formula; system; theory; remark; result
c-ZrO₂ (110) slab in vacuum (Fm-3m, 8 cation layers); with 3 H2O taken up on each face per 36 Å² cell; r²SCAN+rVV10; "not checked against measurements; the film left that phase as it relaxed, and what it became depends on the search"; "mean cation Bader charge QB in cation layer 1 from the surface, averaged over the upper and lower faces 2.69 e; mean cation Bader charge QB in cation layer 2 from the surface, averaged over the upper and lower faces 2.69 e; mean cation Bader charge QB in cation layer 3 from the surface, averaged over the upper and lower faces 2.68 e; mean cation Bader charge QB in cation layer 4 from the surface, averaged over the upper and lower faces 2.68 e"
freestanding HfO₂ membrane with (010) faces and 2 cation layers, derived from the centrosymmetric Pbcn polymorph; indexed on a 4.9 × 5.7 × 5.2 Å cell, bare; r²SCAN+rVV10; not checked against measurements; mean cation Bader charge QB in cation layer 1 from the surface, averaged over the upper and lower faces 2.59 e
a free-standing (001) film of 2 cation layers cut from polar orthorhombic (Pca21) Hf0.5Zr0.5O2; polar axis c, Hf and Zr in alternate planes, 1×2 cell, with 1 × (O²⁻ added on the positive face and O²⁻ taken off on the negative face) per 53 Å² cell, faces named by its polarization as cut; r²SCAN+rVV10; "not checked against measurements; the film left that phase as it relaxed, and what it became depends on the search"; "average cation Bader charge in cation layer 1 (counted from the positive polar surface) 2.58 e; average cation Bader charge in cation layer 2 (counted from the positive polar surface) 2.58 e"